{"formula": "V2CaO2F8", "sg": "C2/m, #12", "xc": "r2SCAN+SOC", "spin splitting ΔEVB [meV]": 0.00, "spin-splitting parameter α of the valence band [eV Å]": 0.00, "spin-splitting energy ΔE (CB) [meV]": 0.00, "k-linear conduction-band spin-splitting coefficient [eV Å]": 0.00}